Computed values

1. Cd<sub>2</sub>Mn<sub>2</sub>SeTe<sub>3</sub> in No. 8, (001)-plane biaxial strain: +1.5%: LDA net spin moment 1.25 μB per atom
2. LiMoP<sub>2</sub>O<sub>8</sub> in No. 14, uniaxial strain ∥ [100]: -4.5%: LDA net spin moment 0.08 μB per atom
3. CdCrMnO<sub>4</sub> in No. 15: AM05 net spin moment 0.00 μB per atom
4. YMn₂Ge₂C in P4/mmm, tetragonal, opposite spins on successive (001) layers: RPBE net spin moment 0.00 μB per atom
5. RuCoMnNi in No. 47: GGA-PBEsol net spin moment 0.50 μB per atom
6. HfVS<sub>4</sub>, nanosheet, constrained to the HfVSe<sub>4</sub> lattice: GGA-PBEsol net spin moment 0.17 μB per atom
7. FeInO<sub>3</sub> in No. 155, under 4 GPa pressure: HSE net spin moment 0.00 μB per atom
8. L12 Fe3Pt in Pm-3m: r²SCAN net spin moment 2.36 μB per atom [observed: saturation moment per atom = 2.24 μB (Cu3Au type, 0 K, ordered state)]
9. CsCl-type iron monoaluminide, (001)-plane biaxial strain: +2%: GGA-PBEsol net spin moment 0.38 μB per atom
10. Fe<sub>2</sub>PCl in No. 99: rev-vdW-DF2 net spin moment 1.06 μB per atom
11. GdMn<sub>2</sub>AlAs in No. 107: GGA-PBEsol net spin moment 2.17 μB per atom
12. Fe<sub>2</sub>PtPd<sub>3</sub>Ni<sub>2</sub> in No. 38, +3.6% [010] uniaxial strain, lateral dimensions fixed: GGA-PBEsol net spin moment 1.15 μB per atom